Calculated properties

crystal  functional  remark  interfacial work of separation [J m-2]
Pm-3m RuAl(100) on top of R-3m AgInO2(01-12)  r²SCAN+rVV10  this method failed a lab check: work of separation  2.36